Simulation summary

According to r2SCAN+U, La2FeGaO6 in P21/c has an average second-order on-site IFC of La atoms of 180 N/m, an average second-order on-site IFC of Fe atoms of 252 N/m, an average second-order on-site IFC of Ga atoms of 265 N/m and an average second-order on-site IFC of O atoms of 163 N/m.
At the DFT-r2SCAN level, SrTi2O5 in Cmcm shows an average second-order on-site IFC of Sr atoms of 145 N/m, an average second-order on-site IFC of Ti atoms of 307 N/m and an average second-order on-site IFC of O atoms of 196 N/m.
According to DFT-r2SCAN, Ruddlesden-Popper distrontium titanate in I4/mmm has an average second-order on-site IFC of Sr atoms of 118 N/m, an average second-order on-site IFC of Ti atoms of 337 N/m and an average second-order on-site IFC of O atoms of 162 N/m.
At the DFT-r2SCAN level, KSrAsO4·8H2O in I41md shows an average second-order on-site IFC of K atoms of 49 N/m, an average second-order on-site IFC of Sr atoms of 119 N/m, an average second-order on-site IFC of H atoms of 258 N/m, an average second-order on-site IFC of As atoms of 796 N/m and an average second-order on-site IFC of O atoms of 438 N/m.
At the DFT-r2SCAN level, Zn2Ge2AsP3 in C2 shows an average second-order on-site IFC of Zn atoms of 116 N/m, an average second-order on-site IFC of Ge atoms of 209 N/m, an average second-order on-site IFC of As atoms of 185 N/m and an average second-order on-site IFC of P atoms of 192 N/m.
At the r2SCAN+rVV10 level, Cs2Mg(SCN)4·2H2O in C2/c shows an average second-order on-site IFC of S atoms of 224 N/m.
At the DFT-r2SCAN level, Cr3AlC2 in P63/mmc shows an average second-order on-site IFC of Cr atoms of 223 N/m, an average second-order on-site IFC of Al atoms of 100 N/m and an average second-order on-site IFC of C atoms of 256 N/m.
At the DFT-r2SCAN level, Na2PtO3 in Fddd shows an average second-order on-site IFC of Na atoms of 82 N/m, an average second-order on-site IFC of Pt atoms of 608 N/m and an average second-order on-site IFC of O atoms of 212 N/m.
At the DFT-r2SCAN level, rubidium lanthanum tungstate (RbLaW2O8) in C2/m shows an average second-order on-site IFC of Rb atoms of 54 N/m, an average second-order on-site IFC of La atoms of 159 N/m, an average second-order on-site IFC of W atoms of 795 N/m and an average second-order on-site IFC of O atoms of 246 N/m.
According to DFT-r2SCAN, CsCl-type MgPd in Pm-3m has an average second-order on-site IFC of Mg atoms of 95 N/m and an average second-order on-site IFC of Pd atoms of 86 N/m.
According to DFT-r2SCAN, Gd2MoO6 in I41/acd has an average second-order on-site IFC of Gd atoms of 214 N/m, an average second-order on-site IFC of Mo atoms of 851 N/m and an average second-order on-site IFC of O atoms of 219 N/m.
At the DFT-r2SCAN level, GeSi3 in P-4m2 shows an average second-order on-site IFC of Ge atoms of 206 N/m and an average second-order on-site IFC of Si atoms of 215 N/m.